Calculated properties

Compound; Case; Method; Remark; H dissociation energy to an interstitial site 5.1 Å into GaN, EF at EV of GaN (positive if bound) [eV]; E_bind(H) w.r.t. H_i 5.1 Å into GaN, positive if bound, EF = E_midgap of GaN [eV]; ΔEb (positive if bound) with respect to H_i 5.1 Å deep in the GaN, EF = E_CBM(GaN) [eV]
Mg on Ga's site with added H near the interface of Al2O3 on GaN(0001); Ga-face GaN(0001)/Al2O3, interface no. 1, 3.5 Å on the GaN side; HSE06; "one site in one model; its depth differs with its charge; not checked against measurements"; 0.52; 1.42; 0.74